First-principles data

1. ScBN2 (P-6m2), on the lattice of AlBN2: DFT-LDA (remark: doubtful: it relaxed to a cell whose proportions differ from the given one's by over 8%) DOS near E_F (about ±0.2 eV) 0.060 states/eV per atom
2. Zn5Ga3 (R-3m): DFT (PBEsol) (remark: doubtful) density of states at the Fermi level 0.224 states/eV per atom